DFT results

When KNa3Te2 (P-4m2) is calculated with SCAN, the energy of mixing from K2Te and Na2Te in the Fm-3m structure is 34.40 meV/atom.